{"compound": "bare (110) face of tungsten", "system": "reaction HfCp(OMe)3 → C8H13HfO3* + H* (by C-H scission; HfCp(OMe)3 = (cyclopentadienyl)trimethoxohafnium) at a full inhibitor layer of (dimethylamino)trimethylsilane (bound by SiMe3(NMe2) → SiC5H14N* + ½ H2; 2.0 per nm²), less one molecule per cell,, 10 Pa gas pressure, 1.48 nm² cell", "method": "transition-state theory on rev-vdW-DF2//r2SCAN+rVV10", "remark": "not checked against measurements; other bonds change too; with estimated vibrations", "log10 of the reverse rate constant in s⁻¹ at 250 °C": -7.8}